{"compound": "pre-reaction complex of the gas-phase ligand exchange ZrHCl3 + AlH3 → ZrH2Cl2 + AlH2Cl", "system": "singlet", "method": "ωB97M-V//ωB97X-D3(BJ)", "remark": "not checked against measurements", "enthalpy at 298 K relative to the separated reactants [kJ/mol]": -149.5}
{"compound": "the aqueous cleavage of the Al-O bond of Al(OH)2(H2O)-OAl(OH)2(H2O) (a cluster model of Al2O3) by HBr", "system": "3 further explicit waters, etchant at 1 mol/L, its parts already together, direct path with no adduct", "method": "ωB97M-V/C-PCM//B3LYP-D4", "remark": "this method missed its lab check; includes the metal's uptake of water; the metal may hold too few waters; forms with a further bridge, which can be much lower, were left out", "Gibbs energy of the reactant complex relative to the separated reactants (25 °C) [kJ/mol]": -67.6, "Gibbs energy of the product complex relative to the separated reactants (25 °C) [kJ/mol]": -36.4}
{"compound": "amorphous indium-zinc oxide (5:1 In:Zn)", "system": "O atom (bonded to 2 In and 2 Zn at 1.94 to 2.12 Å), defect-free, quenched sample 4", "method": "r2SCAN with semicore states", "remark": "such values missed their lab check; a learned potential made the glass", "quadrupole coupling C_Q of ¹⁷O [MHz]": 2.33}
{"compound": "gaseous PH2Br", "system": "name: bromophosphine", "method": "binary-encounter-Bethe (BEB) theory on G0W0 levels//ωB97X-D3(BJ)", "remark": "not checked against measurements", "electron-impact ionization rate coefficient (Maxwellian electrons, kT = 2 eV) [m³/s]": 3e-16, "electron-impact ionization rate coefficient (Maxwellian electrons, kT = 3 eV) [m³/s]": 2.4e-15, "electron-impact ionization rate coefficient (Maxwellian electrons, kT = 5 eV) [m³/s]": 1.5e-14, "electron-impact ionization rate coefficient (Maxwellian electrons, kT = 10 eV) [m³/s]": 7.2e-14}